| Compound | Symmetry | System | Functional | Remark | Result |
|---|---|---|---|---|---|
| Sn2Ge7Si3 | P3m1, No. 156 | +4.5% shear deformation between [1-100] and [11-20] | GFN1-xTB (tight binding) | without LO-TO splitting | highest-frequency Γ mode without LO–TO splitting 426 cm^-1 |
| pyrochlore lutetium titanate | Fd-3m, No. 227 | biaxially strained by +1% in the (001) plane | r²SCAN | - | total energy per atom referenced to zero strain 2.943 meV atom⁻¹; avg. in-plane stress (+ = tension) 4.097 GPa |